DFT results

hybrid DFT (HSE06) predicts that Au3InSb2 (No. 139) (remark: doubtful: it includes the strain energy of another functional's geometry) has a formation energy of -0.06 eV/atom.

SevenNet-l3i5 (machine-learned potential) gives Fe3Ni3C2 (No. 150) (superlattice with a 1 + 1 repeat) a formation energy of 0.01 eV/atom.

DFT (r2SCAN) predicts that HfNi4Ag (No. 216) has a density of states within about 0.4 eV of the Fermi level of 0.702 states/eV per atom.

DFT (PBEsol) gives B1 MgTe a median energy of the optical transitions of 4.229 eV.